Simulation summary

(2×1)-reconstructed Si(001) with all other surface sites left bare, band of the antisymmetric Si-H stretch of SiH2 bonded to two Si (one mode per cell) at the reacting site before the step SiH2* → Si* + H2(g) (bridging the two atoms of one dimer (Si and Si)), 2.4 nm² cell by r2SCAN+rVV10 → wave number (harmonic) 2227 1/cm, anharmonic wavenumber estimated from a Morse potential 2149 1/cm, ν̃_harm with H replaced by ²H 1612 1/cm